We ran PBEsol on a (010)-oriented surface of In2MnZr2S6 (indium manganese zirconium sulfide) in C2/m (5.4 Å film) (remark: not the ground state; doubtful) and found that its E_vac − EF is 4.22 eV.